Computed values

* Li2NpSnCl8 [P-1]: r2SCAN+U number of electrons in occupied 6d states per Np atom 2.1, number of electrons in occupied 5f states per Np atom 3.8, VBM-referenced center of mass of the occupied Np 5f partial DOS -1.78 eV, number of electrons in occupied 5s states per Sn atom 2.0, VBM-referenced center of mass of the occupied Sn 5s partial DOS -4.46 eV, number of electrons in occupied 5p states per Sn atom 1.2
* RbPb2F7 [Cmmm]: DFT-r2SCAN plasma energy 2.44 eV, √⟨v_F²⟩ 4.21 ×10⁵ m/s, ρλ 36.8 ×10⁻¹⁶ Ω m², lowest plasma frequency ωp 1.56 eV, maximum plasma frequency 3.35 eV, electrical resistivity times electron mean free path (ρ·λ) for transport along the best axis 21.2 ×10⁻¹⁶ Ω m²
* Bi6 Fe1 O18 Ti4 [Fmm2]: DFT-HSE06 computed Eg 1.11 eV
* As3 Sn1 [Pmm2]: DFT-r2SCAN R at λ = 450 nm 64 %, R at λ = 550 nm 62 %, R at λ = 633 nm 67 %, R at λ = 650 nm 67 %
* Cu1 Ru1 Ti2 [P4/mmm]: DFT-r2SCAN interband part of Im ε(ω) at a photon energy of 3 eV 20, interband part of Im ε(ω) at a photon energy of 5 eV 13
* Cr1 F6 Sr1 Tl1 [Imma]: r2SCAN+U computed Eg 2.86 eV
* SrCaW2O8 [I-4m2]: DFT-r2SCAN number of electrons in occupied 5d states per W atom 3.2, VBM-referenced center of mass of the occupied W 5d partial DOS -3.21 eV, number of electrons in occupied 2p states per O atom 4.9, VBM-referenced center of mass of the occupied O 2p partial DOS -1.63 eV
* Ca1 Ge2 Mg4 [P4₂/mnm]: DFT-r2SCAN size of the Mg NMR quadrupolar coupling CQ 3.37 MHz, Mg NQR frequency ν_NQR (highest line) 0.904 MHz, germanium electric field gradient (Vzz) -4.52 ×10²¹ V/m², η of the EFG at Ge 0.83, size of the Ge NMR quadrupolar coupling CQ 21.4 MHz, Ge NQR frequency ν_NQR (highest line) 3.37 MHz
* zinc-blende aluminum monophosphide [F-43m]: DFT-r2SCAN ratio of bulk modulus to shear modulus 1.75, P-wave velocity VP 8.25 km/s, shear wave velocity 4.69 km/s, Debye-averaged speed of sound 5.22 km/s, TD 567 K, amorphous limit of the lattice thermal conductivity 1.3 W m-1 K-1 [observed: Debye temperature 687 K (300 K)]
* Mg1 O5 Zn4 [P3m1]: r2SCAN with spin–orbit coupling spin splitting of the valence band 0.00 meV, spin splitting of the conduction band 0.00 meV
* Mn1 Nb1 Pd1 Se4 [Cm]: DFT-r2SCAN single-crystal elastic constant C11 101 GPa, single-crystal elastic constant C12 44.9 GPa, single-crystal elastic constant C13 19.7 GPa, single-crystal elastic constant C22 132 GPa, single-crystal elastic constant C23 27.1 GPa, single-crystal elastic constant C33 54.2 GPa
* Cl8 Li2 Np1 Y1 [P2/m]: r2SCAN+rVV10 me* at 19° from [101] 15 m₀, me* at 17° from [10−1] 47 m₀
* Ir2 Sn2 Zn3 [P6₃/mmc]: DFT-r2SCAN R at λ = 450 nm 47 %, R at λ = 550 nm 42 %, R at λ = 633 nm 42 %, R at λ = 650 nm 44 %
* Mn1 Ni1 Si2 [Cm]: DFT-r2SCAN manganese electric field gradient (Vzz) -4.92 ×10²¹ V/m², η of the EFG at Mn 0.75, size of the Mn NMR quadrupolar coupling CQ 39.3 MHz, Mn NQR frequency ν_NQR (highest line) 10.8 MHz, nickel electric field gradient (Vzz) -2.02 ×10²¹ V/m², η of the EFG at Ni 0.02
* Cu1 Mg1 Y1 Zn1 [F-43m]: DFT-r2SCAN (remark: metallic, and in good metals electrons carry most of the heat) ratio of bulk modulus to shear modulus 1.98, P-wave velocity VP 4.72 km/s, shear wave velocity 2.59 km/s, Debye-averaged speed of sound 2.89 km/s, TD 324 K, amorphous limit of the lattice thermal conductivity 0.78 W m-1 K-1
* bismuth manganese oxynitrate (Bi₃Mn₄O₁₂(NO₃)) [P312]: r2SCAN+U+rVV10 shear modulus of elasticity 40.8 GPa, Young's modulus E 108 GPa, Poisson's ratio (μ) 0.32, crystal density 6.58 g/cm3, K 93.4 GPa, universal elastic anisotropy index 2.3
* K2 P2 Pt1 [Cmcm]: r2SCAN+rVV10 V/N 25.7 Å³/atom
* Mn4FeCo3 [Immm]: DFT-r2SCAN iron electric field gradient (Vzz) 0.54 ×10²¹ V/m², η of the EFG at Fe 0.21
* half-Heusler ThNiSn: DFT-r2SCAN heat of formation -0.73 eV/atom
* Ti2Ru3Ga [P-3m1]: DFT-r2SCAN unscreened plasma energy of the conduction electrons 3.39 eV, minimum unscreened plasma energy over polarizations 2.89 eV, lowest bulk plasmon energy 15.15 eV, solar absorptance at zero transmittance 46 %, luminous transmittance T_lum for a 10 nm thin film 12 %, hyperbolic bandwidth 0.00 eV
* Cs2UAs2S6 [C2/m]: r2SCAN+rVV10 As–S nearest-neighbor distance 2.24 Å, U–S nearest-neighbor distance 2.40 Å, Cs–S nearest-neighbor distance 3.50 Å
* Au2 Ba3 Zn1 [Pnma]: DFT-r2SCAN heat of formation -0.58 eV/atom
* Ir2 Mg1 Ti1 [P4/mmm]: DFT-r2SCAN σ_abs/V for a small spherical nanoparticle in water at λ = 400–700 nm 10 μm²/μm³, σ_abs/V for a small spherical nanoparticle in water at λ = 700–1350 nm 3.8 μm²/μm³
* Ca3 Pd2 Rh1 [Cmmm]: DFT-r2SCAN real part of the dielectric function at 633 nm -10, imaginary permittivity ε″ at 633 nm 10
* Ba1 O3 Sn2 [Pnn2]: r2SCAN with spin–orbit coupling r2SCAN band gap with spin-orbit coupling 0.90 eV
* Ag2 Al1 Ca6 [Fmmm]: DFT-r2SCAN silver electric field gradient (Vzz) -0.11 ×10²¹ V/m², η of the EFG at Ag 0.79, aluminum electric field gradient (Vzz) -0.25 ×10²¹ V/m², η of the EFG at Al 0.05, size of the Al NMR quadrupolar coupling CQ 0.879 MHz, Al NQR frequency ν_NQR (highest line) 0.264 MHz
* CH₂HgN₅ [P2₁/c]: r2SCAN+rVV10 number of electrons in occupied 1s states per H atom 0.5, VBM-referenced center of mass of the occupied H 1s partial DOS -7.90 eV
* Cr2 Li1 Se4 [P2/m]: DFT-HSE06 computed Eg 0.00 eV
* RuAsP [Pmn21]: r2SCAN shifted to the HSE06 gap long-wavelength limit of the optical refractive index n∞ 4.07, clamped-ion dielectric permittivity ε(∞) 16.6, RI at 589 nm 4.96, long-wavelength birefringence 0.461, birefringence (λ = 589 nm) 0.817, direct absorption onset at α = 1 μm⁻¹ 1.55 eV
* B1 Fe2 Nb1 [Cmcm]: DFT-r2SCAN average Bader charge of Nb 1.16 e, average Bader charge of Fe -0.10 e, average Bader charge of B -0.97 e
* As3 Ge1 Hf4 [P-3m1]: DFT-r2SCAN hyperbolic bandwidth 0.00 eV, absorptive part ε2 of the interband dielectric function averaged from 800 to 2500 nm 27
* Br3 I1 Sc1 [P-1]: r2SCAN+rVV10 average Bader charge of Sc 1.91 e, average Bader charge of I 0.02 e, average Bader charge of Br -0.64 e